Relaxed structures from a DFT study of an O vacancy near the interface of amorphous Al2O3 on monolayer WSe2

They can include metastable forms and reference structures, such as a clean host or a free molecule. Learned potentials proposed many of the starting structures, and made any amorphous part.

A periodic cell (Al64H8O99Se32W16, charge +2), relaxed in r2SCAN+rVV10:
219
Lattice="13.1978 0 0 0 11.4296 0 0 0 19.3007" pbc="T T T"
Se 4.015 0.842 1.595
Se 7.329 0.858 1.615
Se 2.354 3.687 1.605
Se 5.677 3.687 1.617
Se 4.022 6.533 1.572
Se 7.34 6.539 1.611
Se 0.691 6.554 1.632
Se 2.354 9.414 1.585
Se 5.674 9.417 1.576
Se 8.978 9.423 1.62
Se 12.251 9.435 1.635
Se 0.723 0.828 1.657
Se 10.616 0.861 1.667
Se 8.962 3.715 1.681
Se 12.236 3.736 1.702
Se 10.62 6.591 1.738
W 4.016 8.444 3.226
W 4.011 2.743 3.273
W 7.313 2.746 3.312
W 0.724 2.755 3.309
W 10.602 2.759 3.348
W 2.382 5.595 3.259
W 5.668 5.603 3.266
W 8.95 5.61 3.342
W 0.718 8.475 3.278
W 7.309 8.455 3.257
W 10.615 8.502 3.331
W 2.388 11.307 3.274
W 5.666 11.321 3.259
W 8.949 11.317 3.298
W 12.27 11.319 3.319
W 12.269 5.615 3.353
Se 0.748 0.841 4.944
Se 4.027 0.838 4.939
Se 0.758 6.564 4.938
Se 4.021 6.555 4.914
Se 2.403 9.391 4.916
Se 5.639 9.403 4.901
Se 8.918 9.406 4.947
Se 7.292 0.831 4.959
Se 10.592 0.828 4.979
Se 2.382 3.708 4.955
Se 5.647 3.705 4.951
Se 8.94 3.701 5.011
Se 12.278 3.698 5.008
Se 7.283 6.576 4.959
Se 10.609 6.588 5.002
Se 12.288 9.424 4.984
H 1.211 7.464 6.982
H 1.551 11.177 7.012
H 9.52 6.301 7.437
O 12.293 0.592 7.668
O 1.382 10.571 7.747
H 7.406 8.524 7.804
O 9.649 10.268 7.786
O 1.323 2.238 7.865
O 1.205 7.673 7.936
O 6.931 9.374 7.855
Al 10.569 0.405 7.961
O 9.416 5.507 7.968
O 4.172 7.529 8.068
O 9.074 1.165 8.202
O 6.805 6.196 8.193
O 6.61 0.51 8.293
O 4.255 1.969 8.312
O 11.583 3.253 8.325
O 7.077 3.448 8.279
Al 12.893 2.186 8.398
O 12.011 5.993 8.442
O 12.043 8.969 8.433
Al 7.995 10.91 8.389
O 4.355 4.74 8.488
Al 5.251 8.966 8.459
O 4.18 10.367 8.51
Al 5.372 3.314 8.636
Al 12.925 10.56 8.566
Al 10.853 4.752 8.847
Al 7.896 5.024 8.817
Al 12.81 7.404 8.791
Al 5.03 0.456 8.909
Al 5.28 6.337 8.91
Al 2.643 7.41 8.923
Al 2.587 2.05 8.963
Al 8.256 2.385 9.075
Al 10.475 9.478 9.122
Al 2.386 10.389 9.233
O 9.291 3.76 9.557
O 11.283 11.068 9.65
O 2.232 5.935 9.777
O 5.791 8.046 9.849
O 2.664 0.55 9.968
O 9.699 8.229 9.998
O 2.797 8.797 10.041
O 0.666 10.174 10.013
Al 3.475 4.659 10.079
O 8.362 10.5 10.142
O 13.051 1.794 10.219
O 2.384 3.242 10.297
O 5.353 3.294 10.45
O 0.143 7.47 10.531
O 7.776 1.753 10.626
O 5.094 0.631 10.656
O 7.54 5.056 10.669
O 10.565 5.554 10.745
O 4.761 5.835 10.654
Al 11.884 0.705 11.089
Al 1.056 6.02 11.141
Al 8.503 9.004 11.208
Al 0.828 2.89 11.326
Al 9.161 4.46 11.271
O 0.028 4.551 11.326
Al 10.574 7.283 11.402
Al 13.13 9.24 11.352
Al 8.564 0.313 11.458
Al 6.165 1.802 11.455
Al 5.962 4.682 11.514
Al 5.737 7.824 11.536
Al 3.523 0.635 11.598
O 10.237 0.967 11.722
O 11.426 8.871 11.776
Al 2.949 8.967 11.779
O 8.953 7.487 12.126
O 6.867 9.017 12.097
O 10.38 3.502 12.203
Al 11.637 4.79 12.212
O 12.581 10.884 12.236
O 3.761 10.425 12.325
O 2.303 5.917 12.407
O 4.183 7.917 12.36
O 1.331 8.892 12.47
O 7.068 0.455 12.557
O 1.905 0.723 12.628
O 6.577 3.25 12.621
O 6.169 6.388 12.606
O 9.073 10.114 12.561
O 11.604 6.52 12.736
O 4.278 1.801 12.796
O 12.656 1.966 12.751
O 4.381 4.491 12.811
O 1.763 3.215 12.891
Al 4.157 6.276 12.953
O 8.589 5.13 13.15
Al 10.831 10.026 13.144
Al 7.842 6.726 13.203
Al 10.533 1.967 13.283
Al 0.316 0.442 13.483
Al 2.613 4.635 13.711
Al 7.349 9.684 13.697
Al 5.159 3.131 13.847
Al 2.699 1.781 13.879
O 8.711 2.25 13.866
Al 7.828 3.774 13.896
O 12.136 4.339 13.87
Al 0.278 3.232 14.019
O 10.849 0.119 14.102
Al 7.51 1.01 14.146
Al 4.048 10.425 14.066
Al 1.27 8.985 14.216
Al 11.852 7.094 14.351
O 7.658 7.99 14.477
O 11.037 8.72 14.471
O 3.549 6.039 14.627
O 2.976 9.136 14.722
O 5.647 9.986 14.656
O 0.511 10.489 14.711
O 3.566 3.179 14.846
O 6.4 4.331 14.838
O 1.27 4.588 14.83
O 3.404 0.424 14.916
O 0.943 1.785 14.877
O 6.129 1.809 14.922
O 0.343 7.607 14.857
O 7.98 10.909 14.851
O 11.053 2.352 15.01
Al 11.268 4.086 15.423
O 11.259 6.013 15.648
Al 10.758 0.694 15.8
O 9.47 4.254 15.976
Al 7.82 7.812 16.24
Al 10.753 8.962 16.238
Al 3.519 6.216 16.358
Al 5.885 10.224 16.442
O 9.064 1.26 16.476
O 12.685 3.67 16.483
Al 0.939 4.632 16.513
Al 6.425 4.786 16.528
Al 3.258 9.003 16.512
O 12.368 0.506 16.577
Al 3.572 3.334 16.636
O 9.541 7.728 16.627
O 10.049 10.488 16.603
Al 0.348 10.568 16.553
Al 8.363 11.006 16.604
Al 3.295 0.475 16.685
Al 6.139 1.818 16.701
Al 0.426 1.886 16.749
Al 9.708 5.938 16.678
O 7.539 6.133 16.687
Al 0.538 7.743 16.651
O 4.565 4.8 16.911
O 4.192 7.66 16.921
O 12.383 8.903 16.936
O 1.578 9.146 16.935
O 7.306 9.323 16.915
O 1.59 6.257 16.95
O 4.204 10.408 17.006
O 6.696 0.236 17.113
O 1.606 0.44 17.114
O 4.386 1.856 17.139
Al 8.985 2.901 17.072
O 7.13 3.226 17.218
O 1.921 3.299 17.171
O 10.25 2.84 18.274
O 10.142 5.456 18.272
H 11.871 2.28 18.396
O 12.857 2.082 18.483
H 10.412 3.769 18.548
H 0.009 2.804 19.026
H 10.22 6.122 18.961

A periodic cell (Al64H8O99Se32W16, charge +2), relaxed in r2SCAN+rVV10:
219
Lattice="13.1978 0 0 0 11.4296 0 0 0 19.3007" pbc="T T T"
Se 3.993 0.85 1.595
Se 7.308 0.863 1.614
Se 2.333 3.697 1.613
Se 5.654 3.694 1.617
Se 3.997 6.539 1.577
Se 7.318 6.546 1.609
Se 0.673 6.56 1.642
Se 2.332 9.418 1.588
Se 5.652 9.423 1.577
Se 8.958 9.43 1.617
Se 12.235 9.439 1.635
Se 0.699 0.84 1.654
Se 10.599 0.868 1.664
Se 8.944 3.718 1.675
Se 12.219 3.746 1.707
Se 10.604 6.594 1.731
W 3.997 8.452 3.23
W 0.704 2.761 3.314
W 3.99 2.75 3.276
W 7.293 2.752 3.308
W 10.583 2.765 3.347
W 2.359 5.603 3.269
W 5.648 5.61 3.267
W 8.931 5.615 3.335
W 0.697 8.48 3.284
W 7.289 8.462 3.255
W 10.595 8.507 3.327
W 2.365 11.316 3.273
W 5.645 11.328 3.258
W 8.931 11.325 3.296
W 12.251 11.325 3.317
W 12.25 5.624 3.358
Se 0.727 0.847 4.947
Se 4.006 0.844 4.939
Se 0.735 6.571 4.948
Se 4.003 6.563 4.918
Se 2.383 9.401 4.917
Se 5.622 9.411 4.902
Se 8.9 9.414 4.944
Se 7.273 0.838 4.957
Se 10.576 0.834 4.978
Se 2.362 3.712 4.962
Se 5.629 3.712 4.951
Se 8.92 3.707 5.006
Se 12.256 3.704 5.011
Se 7.266 6.582 4.956
Se 10.585 6.596 5
Se 12.264 9.431 4.984
H 1.221 7.448 6.979
H 1.556 11.164 7.028
H 9.527 6.277 7.431
O 12.312 0.589 7.681
H 7.431 8.502 7.799
O 9.669 10.254 7.784
O 1.385 10.558 7.763
O 1.346 2.265 7.886
O 1.215 7.658 7.933
O 6.945 9.343 7.86
Al 10.59 0.395 7.983
O 9.421 5.483 7.963
O 4.168 7.481 8.08
O 9.077 1.141 8.183
O 6.784 6.141 8.193
O 6.604 0.47 8.332
O 4.251 1.929 8.341
O 11.598 3.234 8.338
O 7.095 3.408 8.263
Al 12.919 2.181 8.435
O 12.014 5.985 8.409
Al 5.263 8.917 8.446
O 12.062 8.959 8.438
Al 8.01 10.893 8.387
O 4.366 4.689 8.521
O 4.191 10.314 8.527
Al 5.391 3.26 8.633
Al 12.932 10.56 8.595
Al 10.871 4.738 8.838
Al 7.902 4.988 8.801
Al 12.818 7.388 8.781
Al 5.019 0.413 8.943
Al 5.271 6.295 8.932
Al 2.636 7.37 8.931
Al 2.577 2.016 9.008
Al 8.281 2.361 9.072
Al 10.493 9.462 9.119
Al 2.393 10.341 9.238
O 9.312 3.733 9.554
O 2.215 5.87 9.746
O 11.302 11.051 9.659
O 5.799 7.981 9.837
O 2.681 0.498 9.965
O 9.713 8.201 9.98
O 0.681 10.138 10.032
Al 3.435 4.589 10.072
O 2.789 8.752 10.055
O 8.402 10.483 10.135
O 13.101 1.747 10.222
O 2.424 3.153 10.407
O 5.419 3.231 10.441
O 0.157 7.423 10.524
O 7.809 1.716 10.619
O 5.085 0.599 10.698
O 7.557 5.017 10.65
O 10.596 5.531 10.722
O 4.692 5.768 10.705
Al 11.918 0.708 11.124
Al 1.055 5.955 11.121
Al 8.563 9.003 11.205
O 0.061 4.48 11.32
Al 9.195 4.45 11.256
Al 6.209 1.763 11.432
Al 10.595 7.249 11.384
Al 13.135 9.194 11.357
Al 8.596 0.289 11.46
Al 0.821 2.753 11.513
Al 5.997 4.616 11.495
Al 5.787 7.91 11.53
Al 3.493 0.675 11.603
O 10.245 0.949 11.71
O 11.428 8.833 11.751
Al 2.913 8.963 11.796
O 8.98 7.485 12.122
O 6.91 9.076 12.068
O 10.403 3.512 12.227
Al 11.701 4.751 12.203
O 4.216 7.96 12.297
O 12.583 10.819 12.258
O 2.339 5.915 12.374
O 3.617 10.47 12.373
O 1.806 0.943 12.536
O 6.206 6.414 12.51
O 1.307 8.841 12.508
O 7.082 0.424 12.557
O 6.606 3.201 12.618
Al 4.197 6.235 12.635
O 9.111 10.117 12.561
O 12.546 1.866 12.659
O 11.631 6.487 12.721
O 4.237 1.804 12.836
O 4.433 4.443 12.783
O 1.723 3.355 13.078
O 8.605 5.125 13.113
Al 10.876 10.028 13.113
Al 7.852 6.717 13.171
Al 10.602 1.95 13.251
Al 0.252 0.484 13.493
Al 7.345 9.716 13.68
O 8.738 2.217 13.837
Al 5.182 3.105 13.84
Al 2.72 4.732 13.771
Al 2.671 1.854 13.895
Al 7.887 3.747 13.854
O 12.239 4.328 13.861
O 10.898 0.106 14.107
Al 7.518 1.012 14.138
Al 3.995 10.44 14.095
Al 11.841 7.09 14.334
Al 1.229 8.985 14.258
Al 0.452 3.514 14.418
O 3.802 6.146 14.436
O 7.636 7.99 14.448
O 11.026 8.717 14.443
O 5.615 10.002 14.645
O 0.53 10.54 14.717
O 6.496 4.323 14.821
O 2.944 9.13 14.75
O 3.342 0.455 14.913
O 0.957 1.84 14.902
O 6.138 1.808 14.931
O 3.613 3.248 14.883
O 0.281 7.642 14.934
O 7.968 10.911 14.85
O 11.008 2.36 15.007
O 1.502 4.87 15.063
Al 11.238 4.088 15.354
O 11.173 5.972 15.559
Al 10.731 0.699 15.788
O 9.428 4.239 15.969
Al 4.279 6.287 16.035
Al 7.851 7.837 16.206
Al 10.721 9.017 16.189
O 12.824 3.638 16.258
Al 5.837 10.2 16.441
O 9.042 1.252 16.477
Al 6.641 4.69 16.516
Al 3.191 8.989 16.534
O 12.339 0.546 16.578
Al 9.696 5.945 16.648
O 9.562 7.747 16.605
O 10.002 10.511 16.588
Al 0.308 10.596 16.563
Al 8.321 11.007 16.605
Al 3.268 0.513 16.688
Al 6.13 1.802 16.71
Al 0.394 1.881 16.743
Al 3.607 3.431 16.673
Al 0.93 4.782 16.735
O 7.585 6.151 16.662
Al 0.338 7.813 16.769
O 4.803 4.816 16.851
O 4.282 7.721 16.882
O 12.31 9.092 16.934
O 7.277 9.313 16.897
O 1.523 9.142 16.965
O 4.148 10.416 16.992
O 6.656 0.211 17.117
O 1.58 0.48 17.133
O 4.377 1.897 17.136
Al 9.033 2.873 17.076
O 7.19 3.159 17.259
O 1.999 3.472 17.301
O 0.718 6.308 17.455
O 10.337 2.873 18.238
O 10.133 5.455 18.239
O 12.864 2.2 18.44
H 11.861 2.394 18.391
H 10.444 3.817 18.506
H 10.304 6.111 18.924
H 0.056 2.86 19.03

A periodic cell (Al64H8O99Se32W16, charge +1, net moment 1 μB), relaxed in r2SCAN+rVV10:
219
Lattice="13.1978 0 0 0 11.4296 0 0 0 19.3007" pbc="T T T"
Se 3.99 6.608 1.549
Se 5.643 9.493 1.543
Se 0.701 0.906 1.628
Se 3.985 0.921 1.57
Se 7.303 0.932 1.577
Se 10.597 0.929 1.624
Se 2.328 3.767 1.588
Se 5.644 3.765 1.585
Se 8.939 3.79 1.63
Se 0.673 6.63 1.609
Se 7.306 6.616 1.572
Se 10.59 6.658 1.644
Se 2.329 9.489 1.56
Se 8.953 9.496 1.578
Se 12.233 9.503 1.599
Se 12.222 3.812 1.668
W 2.353 5.671 3.244
W 5.641 5.679 3.237
W 3.992 8.521 3.201
W 7.283 8.533 3.219
W 2.36 11.384 3.25
W 5.642 11.397 3.226
W 0.7 2.828 3.286
W 3.985 2.821 3.25
W 7.288 2.822 3.268
W 10.578 2.829 3.301
W 8.935 5.69 3.285
W 12.231 5.7 3.309
W 0.693 8.548 3.252
W 10.59 8.557 3.28
W 8.93 11.394 3.256
W 12.245 11.392 3.283
Se 0.716 0.911 4.923
Se 4.005 0.912 4.913
Se 7.274 0.909 4.919
Se 10.573 0.904 4.941
Se 2.355 3.78 4.937
Se 5.63 3.78 4.92
Se 0.719 6.639 4.915
Se 3.999 6.633 4.893
Se 7.268 6.651 4.916
Se 2.376 9.466 4.891
Se 5.622 9.482 4.87
Se 8.901 9.482 4.902
Se 12.251 9.494 4.945
Se 8.919 3.779 4.958
Se 12.243 3.779 4.967
Se 10.576 6.661 4.961
H 1.298 7.444 7.009
H 1.578 11.168 7.056
H 9.549 6.268 7.418
O 12.312 0.564 7.692
H 7.423 8.46 7.788
O 6.943 9.307 7.82
O 9.676 10.214 7.807
O 1.403 10.541 7.772
O 1.365 2.23 7.897
O 9.444 5.474 7.948
Al 10.596 0.35 8.026
O 1.273 7.62 7.968
O 4.202 7.471 8.137
O 9.086 1.116 8.158
O 6.819 6.154 8.204
O 6.591 0.434 8.286
O 11.63 3.231 8.342
O 7.109 3.404 8.256
O 4.26 1.921 8.353
Al 12.936 2.16 8.445
O 12.037 5.977 8.405
O 12.089 8.921 8.448
Al 7.996 10.853 8.38
O 4.397 4.685 8.529
Al 5.288 8.911 8.484
O 4.2 10.297 8.544
Al 5.407 3.251 8.632
Al 12.948 10.533 8.601
Al 10.893 4.732 8.84
Al 7.928 4.985 8.802
Al 12.866 7.357 8.801
Al 5.027 0.402 8.948
Al 2.587 1.997 9.036
Al 8.313 2.357 9.043
Al 5.306 6.276 8.954
Al 2.675 7.33 9.002
Al 10.512 9.41 9.131
Al 2.411 10.315 9.258
O 9.334 3.727 9.536
O 11.309 11.012 9.666
O 2.284 5.819 9.805
O 5.87 8.02 9.88
O 2.691 0.472 9.987
O 9.7 8.191 10.014
O 0.703 10.103 10.03
Al 3.529 4.537 10.134
O 2.826 8.737 10.101
O 8.311 10.458 10.122
O 13.127 1.722 10.224
O 2.455 3.123 10.44
O 5.395 3.258 10.447
O 0.238 7.387 10.528
O 7.818 1.719 10.572
O 7.579 5.002 10.649
O 5.086 0.614 10.702
O 10.603 5.522 10.709
O 4.753 5.79 10.708
Al 11.928 0.702 11.125
Al 1.113 5.918 11.166
Al 9.213 4.429 11.254
O 0.092 4.457 11.341
Al 8.556 9.02 11.252
Al 8.618 0.274 11.437
Al 6.244 1.761 11.424
Al 10.585 7.229 11.4
Al 13.175 9.156 11.357
Al 0.85 2.72 11.548
Al 6.021 4.629 11.521
Al 3.505 0.667 11.632
O 10.256 1.01 11.645
Al 5.818 7.883 11.566
O 11.492 8.768 11.74
Al 2.941 8.941 11.842
O 10.42 3.506 12.222
Al 11.724 4.727 12.211
O 8.982 7.487 12.17
O 6.916 9.056 12.203
O 12.59 10.797 12.244
O 2.364 5.931 12.448
O 4.255 7.955 12.355
O 9.257 10.178 12.409
O 3.617 10.462 12.43
O 7.084 0.461 12.497
O 1.798 0.951 12.545
O 6.238 6.386 12.538
O 1.323 8.828 12.532
O 12.549 1.847 12.648
O 6.616 3.197 12.613
O 11.624 6.451 12.721
O 4.454 4.442 12.788
Al 4.23 6.237 12.754
O 4.221 1.801 12.864
O 1.736 3.363 13.122
O 8.626 5.077 13.108
Al 10.911 9.999 13.075
Al 10.605 1.933 13.227
Al 7.882 6.663 13.211
Al 0.233 0.472 13.504
O 8.744 2.159 13.811
Al 2.668 1.862 13.918
Al 5.19 3.095 13.851
Al 7.909 3.698 13.863
O 12.236 4.294 13.872
Al 2.733 4.753 13.868
Al 7.099 9.496 13.908
O 10.908 0.083 14.071
Al 7.515 0.943 14.098
Al 3.912 10.406 14.171
Al 11.801 7.062 14.331
Al 1.179 8.955 14.28
Al 0.458 3.517 14.45
O 10.978 8.684 14.414
O 3.845 6.118 14.522
O 7.6 7.85 14.544
O 0.48 10.517 14.722
O 6.544 4.274 14.845
O 2.869 9.105 14.822
O 5.501 9.887 14.767
O 7.893 10.801 14.793
O 6.135 1.75 14.905
O 0.923 1.819 14.908
O 3.611 3.25 14.909
O 0.231 7.619 14.949
O 3.305 0.444 14.951
O 11.003 2.321 14.995
O 1.465 4.883 15.103
Al 11.221 4.054 15.356
O 11.127 5.943 15.531
Al 10.676 0.654 15.746
O 9.449 4.169 15.981
Al 4.575 6.404 16.07
Al 10.618 8.959 16.156
O 12.814 3.604 16.273
Al 7.723 7.655 16.334
O 8.964 1.192 16.394
O 9.933 10.474 16.538
O 12.261 0.507 16.58
Al 6.633 4.665 16.554
O 9.493 7.697 16.625
Al 3.044 8.925 16.624
Al 5.739 10.114 16.573
Al 0.217 10.557 16.57
Al 8.249 10.936 16.556
Al 3.205 0.499 16.727
Al 0.305 1.839 16.726
Al 6.087 1.757 16.683
Al 3.616 3.471 16.713
Al 9.716 5.888 16.719
Al 0.905 4.786 16.774
Al 0.22 7.784 16.787
O 4.842 4.774 16.9
O 7.79 5.955 16.894
O 12.194 9.061 16.919
O 7.217 9.234 16.921
Al 8.98 2.8 17.037
O 1.377 9.139 17.015
O 6.595 0.15 17.106
O 1.506 0.467 17.142
O 4.338 1.87 17.137
O 3.83 7.523 17.104
O 4.042 10.358 17.06
O 7.164 3.082 17.253
O 2.014 3.533 17.358
O 0.412 6.254 17.502
O 10.241 2.801 18.247
O 10.506 5.419 18.21
O 12.781 2.156 18.434
H 11.774 2.323 18.38
H 10.433 3.755 18.441
H 11.382 5.793 18.357
H 13.148 2.856 18.993

A periodic cell (Al64H8O99Se32W16, charge +1, net moment 1 μB), relaxed in r2SCAN+rVV10:
219
Lattice="13.1978 0 0 0 11.4296 0 0 0 19.3007" pbc="T T T"
Se 3.728 6.536 1.547
Se 5.382 9.416 1.547
Se 0.448 0.816 1.63
Se 3.734 0.843 1.562
Se 10.357 0.829 1.566
Se 7.042 0.85 1.573
Se 2.062 3.691 1.581
Se 5.385 3.686 1.573
Se 8.686 3.716 1.617
Se 7.044 6.536 1.552
Se 0.423 6.564 1.575
Se 10.317 6.592 1.647
Se 2.072 9.411 1.56
Se 8.683 9.436 1.585
Se 11.973 9.422 1.589
Se 11.94 3.74 1.693
W 3.726 2.742 3.241
W 2.079 5.602 3.233
W 5.389 5.602 3.227
W 3.733 8.445 3.204
W 7.009 8.434 3.216
W 0.433 8.455 3.246
W 2.117 11.306 3.249
W 5.377 11.317 3.228
W 8.705 11.352 3.25
W 0.439 2.747 3.279
W 7.032 2.75 3.255
W 10.29 2.688 3.284
W 8.665 5.627 3.279
W 12 5.676 3.297
W 10.329 8.488 3.273
W 11.986 11.307 3.271
Se 0.467 0.835 4.912
Se 3.751 0.844 4.915
Se 7.012 0.841 4.914
Se 2.09 3.708 4.922
Se 5.375 3.701 4.911
Se 8.659 3.712 4.944
Se 11.962 3.716 4.935
Se 3.733 6.55 4.883
Se 0.474 6.57 4.939
Se 7.005 6.566 4.92
Se 10.315 6.594 4.946
Se 2.111 9.386 4.891
Se 5.366 9.4 4.875
Se 8.635 9.414 4.885
Se 11.995 9.41 4.938
Se 10.348 0.806 4.95
H 1.321 7.609 6.989
H 1.531 11.328 7.133
Al 10.521 0.394 7.383
H 9.572 6.303 7.425
H 7.488 8.532 7.704
O 9.73 10.236 7.742
O 12.221 0.59 7.768
O 6.998 9.363 7.826
O 1.387 10.647 7.806
O 1.346 2.167 7.91
O 9.485 5.516 7.969
O 1.312 7.692 7.959
O 9.137 1.122 8.09
O 4.241 7.477 8.072
O 7.158 3.395 8.244
O 6.857 6.124 8.198
O 4.3 1.931 8.324
O 11.723 3.344 8.333
O 6.666 0.464 8.362
O 12.064 6.085 8.384
Al 5.322 8.925 8.424
O 12.147 9.012 8.401
Al 8.079 10.891 8.381
Al 12.912 2.167 8.48
O 4.418 4.693 8.508
O 4.242 10.318 8.504
Al 5.447 3.264 8.599
Al 12.947 10.615 8.707
Al 10.965 4.815 8.817
Al 7.977 4.968 8.788
Al 12.894 7.459 8.787
Al 5.065 0.415 8.934
Al 5.343 6.296 8.921
Al 2.623 2.011 8.998
Al 8.37 2.341 9.013
Al 2.724 7.373 8.951
Al 10.595 9.56 9.125
Al 2.443 10.343 9.238
O 9.382 3.725 9.511
O 2.305 5.892 9.804
O 5.879 8.003 9.817
O 11.499 10.905 9.895
O 2.763 0.502 9.966
O 9.901 8.255 10.008
Al 3.523 4.595 10.081
O 2.898 8.757 10.061
O 0.797 10.127 10.077
O 8.515 10.474 10.118
O 13.14 1.755 10.269
O 2.494 3.159 10.393
O 5.485 3.233 10.41
O 0.216 7.437 10.549
O 7.908 1.704 10.573
O 5.156 0.601 10.692
O 7.643 4.999 10.656
O 10.691 5.519 10.701
O 4.798 5.777 10.683
Al 11.974 0.687 11.177
Al 9.291 4.431 11.206
Al 1.153 5.991 11.186
Al 8.684 8.994 11.197
O 0.166 4.495 11.347
Al 8.685 0.286 11.442
Al 6.305 1.761 11.375
Al 10.722 7.249 11.38
Al 0.002 9.235 11.399
Al 0.921 2.757 11.523
Al 6.056 4.622 11.469
Al 5.878 7.914 11.509
Al 3.564 0.683 11.599
O 10.301 0.954 11.763
Al 3.003 8.969 11.8
O 11.552 8.787 11.925
O 9.075 7.452 12.072
O 7.019 9.067 12.054
O 10.456 3.506 12.223
Al 11.78 4.721 12.193
O 4.324 7.984 12.311
O 12.661 10.827 12.342
O 3.684 10.489 12.385
O 7.172 0.432 12.526
O 1.856 0.987 12.519
O 2.445 5.977 12.463
O 6.302 6.426 12.513
O 1.399 8.862 12.517
O 6.663 3.179 12.57
O 9.197 10.103 12.57
O 12.582 1.868 12.717
O 11.706 6.44 12.727
O 4.289 1.817 12.826
O 4.525 4.465 12.78
Al 4.334 6.278 12.751
O 1.82 3.392 13.09
Al 7.96 6.72 13.149
O 8.689 5.125 13.154
Al 10.947 10.034 13.177
Al 10.657 1.954 13.29
Al 0.328 0.515 13.529
Al 7.473 9.708 13.666
Al 5.24 3.088 13.823
Al 7.913 3.73 13.769
Al 2.845 4.775 13.845
Al 2.741 1.876 13.886
O 8.777 2.227 13.872
O 12.298 4.273 13.85
Al 7.56 1.003 14.124
Al 4.079 10.446 14.106
O 10.931 0.12 14.17
Al 11.947 7.158 14.28
Al 1.318 9.03 14.258
Al 0.553 3.539 14.41
O 7.795 8 14.418
O 4.041 6.144 14.546
O 11.013 8.694 14.512
O 5.696 9.983 14.649
O 0.593 10.563 14.748
O 6.565 4.232 14.796
O 3.017 9.148 14.759
O 8.051 10.924 14.843
O 3.396 0.464 14.899
O 6.165 1.756 14.918
O 1.028 1.855 14.903
O 3.675 3.253 14.874
O 0.362 7.692 14.906
O 10.963 2.403 15.081
O 1.571 4.904 15.077
Al 11.345 4.098 15.357
O 11.433 6.007 15.537
Al 10.771 0.698 15.848
Al 4.821 6.392 16.087
O 12.895 3.643 16.243
O 9.553 4.438 16.236
Al 7.808 7.765 16.174
Al 10.704 8.95 16.253
O 6.723 6.378 16.43
Al 6.596 4.611 16.488
Al 3.229 8.977 16.546
Al 5.869 10.143 16.46
O 12.395 0.571 16.609
O 9.109 1.241 16.559
O 10.022 10.461 16.636
Al 0.355 10.609 16.582
Al 8.353 10.991 16.613
Al 3.319 0.514 16.677
Al 6.167 1.768 16.7
Al 3.644 3.438 16.669
Al 0.993 4.793 16.737
O 9.517 7.571 16.688
Al 0.385 7.811 16.744
Al 0.494 1.916 16.765
Al 10.27 5.979 16.844
O 4.826 4.743 16.879
O 4.347 7.774 16.928
O 7.35 9.287 16.866
O 12.316 9.037 16.952
O 1.55 9.147 16.961
O 4.183 10.423 16.984
O 6.691 0.177 17.111
O 1.634 0.48 17.139
O 4.419 1.891 17.123
Al 9.112 2.893 17.108
O 7.257 3.141 17.233
O 2.013 3.416 17.268
O 0.675 6.3 17.469
O 10.376 2.889 18.305
O 11.044 5.52 18.294
O 12.944 2.256 18.445
H 11.943 2.394 18.431
H 10.633 3.799 18.559
H 11.876 5.907 18.588
H 0.13 2.878 19.081
